Calculated properties

Formula & System & Theory & Remark & 0/-1 CTL referenced to the 4H-SiC VBM [eV] & 0/-2 CTL referenced to the 4H-SiC VBM [eV] \\
\hline
V_O decorated with 2 H near the interface between SiO2 and the (11-20) face of 4H-SiC & 0.6 Å into the amorphous SiO2 from interface 1 & TASK & one site in one model; one charge is only metastable; the passivant doesn't stay bonded at the defect; the same calculation in HSE06 missed its lab check & 3.85 & 3.46 \\